GGA-PBEsol gives Ba2Cd2Au4LiZn in #21 a volume of 23.7 Å³ per atom.
r2SCAN+D4 predicts that zinc-blende BeSe in F-43m (at 5 GPa) has a static dielectric constant of 7.2.
HSE gives TiIrRhIn intermetallic in #119 (under biaxial strain of +1% in the (001) plane) a calculated band gap of 0.00 eV.
GGA-PBEsol gives L12 FePd3 (under biaxial strain of +4.5% in the (110) plane) (remark: without LO-TO splitting) a highest zone-center phonon frequency of 240 cm⁻¹.
MACE-MPA-0 (machine-learned potential) predicts that Rh3Ga intermetallic in #221 has a lowest optical phonon at the zone centre (negative if imaginary) of 118.5 cm⁻¹.
r²SCAN gives the silver thallium gallium oxide Ag2TlGaO4 in #164 a density of states within about 0.2 eV of the Fermi level of 0.173 states/eV per atom.
AM05 predicts that the lanthanum yttrium oxide La3YO in #221 (at a pressure of 1 GPa) has a volume of 26.1 Å³ per atom.
HISS predicts that half-Heusler CoNbSb in #216 (remark: doubtful: the cells may be in different spin or electronic states, so their differences needn't come from the stated change) has a density of states within about 0.2 eV of the Fermi level of 0.613 states/eV per atom and a mean Fermi velocity of 4.432 10⁵ m/s.
r2SCAN50 predicts that Cd2Zn3S2Se3 in R3m has a calculated band gap of 4.32 eV.
r2SCAN-L gives Mo2Ru intermetallic in #164 a density of states within about 0.2 eV of the Fermi level of 1.286 states/eV per atom.
HSE predicts that the yttrium indium sulfide Y3InS in #221 (remark: doubtful: it includes the strain energy of another functional's geometry) has a formation energy of -1.06 eV per atom.
GGA-PBEsol predicts that Pd3Au intermetallic in #139 (at a pressure of 4 GPa) has a lowest optical phonon at the zone centre (negative if imaginary) of 134.5 cm⁻¹.
GGA-PBEsol gives In3SnGe2Sb3 in R3 a formation energy of 0.03 eV per atom.
BEEF-vdW predicts that the cesium strontium calcium hydride Cs2SrCaH6 in #225 has a mean electron effective mass of 0.50 electron masses.
HSE gives SrPbMgO2ICl in Cm (on the lattice of SrPbCdO2ICl) a lowest optical phonon at the zone centre (negative if imaginary) of 42.37 cm⁻¹.
DFT-LDA gives InAl4P3As2 in #44 (under biaxial strain of -3.6% in the (001) plane) a calculated band gap of 1.11 eV.
GLLB-SC predicts that the strontium calcium antimonide SrCa2Sb2 in #164 has a mean electron effective mass of 0.62 electron masses.
vdW-DF3-opt1 gives Y2HfGa5 intermetallic in #107 a density of states within about 0.2 eV of the Fermi level of 0.488 states/eV per atom.
optB86b-vdW predicts that TiAgAl3 intermetallic in #156 has a density of states within about 0.2 eV of the Fermi level of 0.639 states/eV per atom.
r²SCAN predicts that TiAl3-type Pd3In (+2% equibiaxial strain in (110), other strain components zero) has a lowest optical phonon at the zone centre (negative if imaginary) of 116.5 cm⁻¹.
r²SCAN gives the cesium potassium bromide Cs2KBr3 in #164 a lowest optical phonon at the zone centre (negative if imaginary) of 39.50 cm⁻¹.
r²SCAN predicts that ScHfZnIn intermetallic in #99 has a resistivity times mean free path, ρλ (in the basal plane) of 16.23 10⁻¹⁶ Ω m² and a resistivity times mean free path, ρλ (along c) of 38.93 10⁻¹⁶ Ω m².
r²SCAN predicts that V6C3N in R3 has a density of 5.875 g/cm³, a mean distance to the nearest neighbour of 1.979 Å, a lattice constant a of 5.024 Å, a lattice constant c of 13.80 Å and a mean distance from the V site to its 4 nearest neighbours of 2.024 Å.
HSE predicts that HfIn2Ga intermetallic in #119 has a bulk modulus of 91 GPa.
CHGNet 0.3.0+D3(BJ) (machine-learned potential) gives MgBe5S2Te4 in #156 a lowest optical phonon at the zone centre (negative if imaginary) of 13.97 cm⁻¹.
HSE predicts that the cesium silver gold chloride Cs3Ag2AuCl6 in #12 has a bulk modulus of 8 GPa.
GGA-PBEsol gives Fe2Pd3Cu intermetallic in #123 a bulk modulus of 190 GPa.
HSE predicts that the erbium iron silicide ErFe2Si2 in #139 (under biaxial strain of -2% in the (001) plane) (remark: doubtful) has a density of states within about 0.2 eV of the Fermi level of 0.200 states/eV per atom.
HLE17 predicts that CaZn3O4 in P-43m has a hole mass (harmonic mean over directions) of 1.493 m_e.
optB86b-vdW gives Ti2Pt2S3Se5 in Pm (+2.25% uniaxial strain along [001]) a calculated band gap of 0.00 eV.
HSE predicts that ZrAgAl intermetallic in #187 has a formation energy of -0.32 eV per atom.
GGA-PBEsol predicts that stannite-type Cu2ZnSnSe4 ([110] axis strained by -2.4%, remaining dimensions unchanged) has a mean distance to the nearest neighbour of 2.397 Å, a shortest distance from Sn to its first shell of neighbours of 2.571 Å and a longest distance from Sn to its first shell of neighbours of 2.581 Å.